Computed values

trigonal LaY2ScO6 (P3m1, no. 156) | HSEsol | calculated min. direct gap 5.400 eV
trigonal MgZn2Se3 (P3m1, no. 156) | revPBE | calculated min. direct gap 1.514 eV